DFT results

r2SCAN run on silver silicide Ag5Si (Amm2), +3% uniaxial strain along [100], other dimensions held finished: computed energy gap = 0.0 eV
r2SCAN run on cobalt boride Co2B (I4/mcm), +0.5% uniaxial strain along [110] finished: magnetic moment = 0.9 μB per atom [lab value: unstrained Co2B (Al2Cu type, I4/mcm): saturation moment per atom = 0.507 μB (bulk magnetic measurements)]